Computed values

[r²SCAN] amorphous InGaZnO4 of low density (5.24 g/cm³), Ga atom (bonded to 4 O; 2.68 Å from the defect) at an O vacancy holding two H (charge +2; as one H on metal and a hydroxyl; the missing O was bonded to 2 Ga and 1 Zn; nearest metals Ga at 1.8 Å, Zn at 2.0 Å, Ga at 2.7 Å, Zn at 3.1 Å and Zn at 3.6 Å) (remark: such values missed their lab check; a learned potential made the glass): ⁷¹Ga QCC (C_Q) = 30.7 MHz, electric-field-gradient (EFG) asymmetry η = 0.89